First-principles data

At the GAM level, a (0001) slab of TaPd3 in P63/mmc (11.5 Å thick film) shows an E_vac − E_F of 4.59 eV. At the DFT-HSE06 level, a (100) slab of BaIrRhP2 in I-4m2 (7.8 Å thick film) (remark: doubtful: the cells may differ in a second way, such as a distortion that only some of them made, so their differences needn't come from the stated change) shows an E_vac − E_F of 3.88 eV. At the DFT (LDA) level, a (100) thin film of Sc5HfN4 (about 13 Å thick, orientation given in the ordered crystal's axes, with indium in place of the outermost scandium) shows an E_vac − E_F of 3.78 eV. According to DFT-r2SCAN, a (11-20) slab of LaPdGaAl in R3m (8.5 Å thick film) has an E_vac − E_F of 3.71 eV. At the DFT (LDA) level, a (110) slab of Nb2MoNi in P4/mmm (9.1 Å thick film) shows an E_vac − E_F of 4.74 eV. At the DFT-HSE06 level, a (11-20) slab of Au3Ag3In2 in P3m1 (5.9 Å thick film) shows an E_vac − E_F of 4.27 eV. At the DFT (LDA) level, a (001) slab of ordered Si0.5Sn0.5 in I213 (10.7 Å layer with hydrogen surface passivation) shows an E_vac − E_F of 4.16 eV. According to DFT-HSE06, a (100) film of VGeSb (about 7 Å thick (on the ordered crystal's own axes), with Nb for the outermost V) (remark: doubtful) has an E_vac − E_F of 4.21 eV.